Computed values

Task: estimate the BEEF-vdW result for Ca6Pd2Ge [P-62m].
Answer: DOS within ~0.2 eV of E_F 0.669 states/eV per atom

Q: What does r2SCAN give for Fe4Co2PtNi9 [Pmmm]?
A: The E_f is -0.15 eV atom⁻¹.

Q: What does PBEsol give for RbKSn2Bi2 [P3m1, trigonal]?
A: The computed occupied-unoccupied gap is 0.108 eV.

Task: estimate the HSE06 result for Rh2NiAl [Fm-3m, cubic].
Answer: net spin moment 0.59 μ_B/atom